Computed values

CrRh4CuAl2 (space group P4/mmm, tetragonal) by PBEsol -> total magnetic moment per atom 0.3 Bohr magnetons per atom
SnSi2 (space group Fm-3m, cubic) by optB86b-vdW -> D(E) averaged from about 0.2 eV below to about 0.2 eV above EF 0.613 states/eV per atom, Fermi-surface average of vF 10.52 10⁵ m/s, total energy with respect to the C2/m structure 434.7 meV/atom
Cu3Al3SiSe8 (space group P-4) by HSE06 -> cell volume per atom 23 Å³/atom
Ba3CaRu2Se9 (space group P-3m1) by OFR2 -> E_f -1.0 eV/atom
Mn5PtPdNi3 (space group Amm2, orthorhombic) by PBEsol -> cell volume per atom 13 Å³/atom
p-chloranil (C6Cl4O2), 1.5 GPa by HLE16 (remark: doubtful) -> electron effective mass 3.47 m_e
MgCd2Zn2O5 (space group C2, monoclinic) by r2SCAN -> theoretical density 5.644 g cm⁻³, average distance from each atom to its closest neighbor 2.045 Å
BiAs7O12 (space group P1, triclinic) by rev-vdW-DF2 -> electron effective mass 1.11 m_e
plutonium dodecaboride (PuB12) (space group Fm-3m, cubic) by r2SCAN+SOC -> D(E) averaged from about 0.4 eV below to about 0.4 eV above EF 0.158 states/eV per atom, maximum spin magnetic moment on a single atom 4.251 μB, largest single-atom μ_orb (magnitude) 1.095 μB
Hf2Ir2Co2InGa (space group P-4m2, tetragonal) by OFR2 -> D(E) averaged from about 0.2 eV below to about 0.2 eV above EF 0.617 states/eV per atom
Mn2FeGa (space group P4/mmm, tetragonal) by PBEsol -> lowest optical-branch frequency at the BZ center (negative for an imaginary mode) 152.8 cm^-1
YAg3Al2 (space group Cmmm, orthorhombic) by PET-OMat-S (machine-learned potential) (remark: without LO-TO splitting) -> highest phonon wavenumber at q = 0 (without LO–TO splitting) 381 cm^-1
mawsonite Cu6Fe2SnS8, biaxially strained by +3% in the (001) plane, cell otherwise fixed by r2SCAN (remark: not the ground state) -> D(E) averaged from about 0.4 eV below to about 0.4 eV above EF 0.467 states/eV per atom, spin polarisation near the Fermi level 22.06 %, maximum spin magnetic moment on a single atom 3.354 μB, energy relative to the unstrained structure 15.45 meV/atom, ⟨σ∥⟩ (tension positive) 4.536 GPa
LiSc2BiO6 (space group R3, rhombohedral), R3-ordered, unlike-pair fraction 75% by MACE-MPA-0 (machine-learned potential) -> cell volume per atom 13 Å³/atom
FeCo2Se4 (space group C2/m, monoclinic) by PBEsol -> cell volume per atom 15 Å³/atom
Fe5Zn (space group Cmmm, orthorhombic) by PBEsol -> total magnetic moment per atom 1.8 Bohr magnetons per atom
Nb5CoSi2 (space group P-4m2, tetragonal) by optB86b-vdW -> D(E) averaged from about 0.2 eV below to about 0.2 eV above EF 0.721 states/eV per atom
face-centered cubic elemental ruthenium, biaxially strained by +1% in the (111) plane, cell otherwise fixed by GFN1-xTB (tight binding) -> energy relative to the unstrained structure 5.465 meV/atom, ⟨σ∥⟩ (tension positive) 5.128 GPa
NaIn3P2Te2 (space group P-4m2) by CAM-B3LYP -> calculated minimum direct energy gap 3.883 eV
BaAl4O7 (space group C2/c) by WC -> calculated VBM–CBM gap 3.7 eV
FeCo3Pt3 (space group R3m, rhombohedral), constrained to the FeCo3Ni3 lattice by PBEsol -> average distance from each atom to its closest neighbor 2.394 Å, mean bond length between the Pt site and its 12 nearest neighbours 2.472 Å
Ba2FeTaO6 (space group P4/mmm), +1.6% biaxial strain in the (001) plane by HSE06 (remark: not the ground state) -> maximum spin magnetic moment on a single atom 4.241 μB
VAu5As (space group P4/mmm, tetragonal) by LDA (remark: not the ground state; without LO-TO splitting) -> highest phonon wavenumber at q = 0 (without LO–TO splitting) 196 cm^-1
K2TeO4 (space group I4/mmm) by PBEsol -> directional harmonic mean hole mass ⟨1/mh*⟩⁻¹ 2.101 m_e, Voigt–Reuss–Hill shear modulus 41.67 GPa, Young's modulus E in the Hill approximation 104.7 GPa, elastic stiffness coefficient c11 210.5 GPa, elastic stiffness coefficient c12 22.12 GPa